Calculated properties

## C-doped Si<sub>3</sub>Ge (P-4m2, 1.04% of Si sites substituted, 3.8×10²⁰ cm⁻³), ordered alloy, periodic charge-neutral dopants, site bordering 4 Si, lattice of the undoped alloy from r2SCAN, site point group -42m, no spin-orbit coupling
DFT (r2SCAN) results
remark: not checked against measurements; another form is close in energy, and other methods may prefer it
M<sub>rms</sub>·V<sub>cell</sub> for dopant scattering of electrons (q = 0.57 Å⁻¹, states 0.21 eV from E<sub>c</sub>): 65 eV Å³

## InGaZnO4 (R3m) with Si on 4% of the Ga sites (4.9×10²⁰ cm⁻³), crystal with Ga and Zn in separate layers, periodic array of neutral dopants, at the undoped r2SCAN lattice, no spin-orbit coupling
LAK on r²SCAN geometries results
remark: not checked against measurements
M<sub>rms</sub>·V<sub>cell</sub> for dopant scattering of electrons (q = 0.50 Å⁻¹, states 0.80 eV from E<sub>c</sub>): 28 eV Å³